DFT results

1. melt-quenched amorphous InGaZnO4 (quench rate 270 K/ps), Ga atom (bonded to 4 O at 1.83 to 1.90 Å), quenched structure 4, no defects: HSE06 on r2SCAN geometries (remark: such values missed their lab check; a learned potential made the glass) quadrupole coupling C_Q of ⁷¹Ga 12.4 MHz